Within r²SCAN, CuGa2AsS2 (I-4m2) is found to have a hole mass (harmonic mean over directions) of 0.253 m_e.
Cs2NaScH6 (Fm-3m, no. 225) was studied in MS-PBEl, where its hole mass (harmonic mean over directions) equals 2.114 m_e.
NaGaIn2F6 (R-3m, no. 166) was studied in r2SCAN+SOC, where its hole mass (harmonic mean over directions) equals 1.875 m_e.
KAuTe2 (P4/mbm, no. 127) was studied in GGA-PBEsol (remark: doubtful), where its hole mass (harmonic mean over directions) equals 1.094 m_e.
MgCdHgTe3 (Imm2) was studied in GGA-PBEsol, where its hole mass (harmonic mean over directions) equals 0.162 m_e, its shear modulus (Hill average) equals 13.11 GPa, its Young's modulus (Hill average) equals 35.42 GPa, its Poisson's ratio (Hill average) equals 0.351 and its longitudinal speed of sound in a polycrystal equals 3.118 km/s.
Cs2KYNb2O8 (P3m1, no. 156) was studied in LDA (remark: doubtful), where its hole mass (harmonic mean over directions) equals 3.264 m_e.
Within r²SCAN, HfTeH2 (R3m, no. 160) is found to have a hole mass (harmonic mean over directions) of 0.270 m_e, a shear modulus (Hill average) of 64.06 GPa, a Young's modulus (Hill average) of 157.5 GPa, an elastic constant C11 of 207.4 GPa and an elastic constant C12 of 56.34 GPa.
lanthanum oxytelluride (La2O2Te) (P-3m1, no. 164) was studied in GGA-PBEsol, where its hole mass (harmonic mean over directions) equals 0.537 m_e, its shear modulus (Hill average) equals 46.53 GPa, its Young's modulus (Hill average) equals 118.9 GPa, its elastic constant C11 equals 138.9 GPa and its elastic constant C12 equals 61.50 GPa.
Within optPBE-vdW, TiSn3S3Se5 (P3m1, no. 156) is found to have a hole mass (harmonic mean over directions) of 0.717 m_e.
Within r²SCAN, Sr6Te4SSe (C2/m, no. 12) is found to have a hole mass (harmonic mean over directions) of 0.424 m_e, a highest zone-centre vibration of the computed cell of 178.1 cm⁻¹ and an energy of mixing from Sr6S5Se and Sr6Te5Se in the C2/m structure of 24.43 meV/atom.
Within r²SCAN, KRbS (P6_3/mmc, no. 194) is found to have a hole mass (harmonic mean over directions) of 0.806 m_e.
GaAl2N2Sb (P21) was studied in AM05, where its hole mass (harmonic mean over directions) equals 0.439 m_e.
Ca2SCl2 (P-3m1, no. 164) was studied in LDA (remark: doubtful), where its hole mass (harmonic mean over directions) equals 0.891 m_e.
Within rVV10, VNO5 (P4/nmm) is found to have a hole mass (harmonic mean over directions) of 1.994 m_e, a shear modulus (Hill average) of 40.41 GPa, a Young's modulus (Hill average) of 105.0 GPa, an elastic constant C11 of 280.4 GPa and an elastic constant C12 of 141.0 GPa.
BiGaSeO6 (P312) was studied in HLE17, where its hole mass (harmonic mean over directions) equals 0.672 m_e.
MgZnCdO3 (P1, no. 1) was studied in GGA-PBEsol, where its hole mass (harmonic mean over directions) equals 0.608 m_e, its shear modulus (Hill average) equals 31.87 GPa, its Young's modulus (Hill average) equals 87.89 GPa, its highest zone-centre vibration of the computed cell equals 537.6 cm⁻¹, its energy of mixing from MgZn2O3 and MgCd2O3 in the Cc structure equals 6.133 meV/atom and its Poisson's ratio (Hill average) equals 0.379.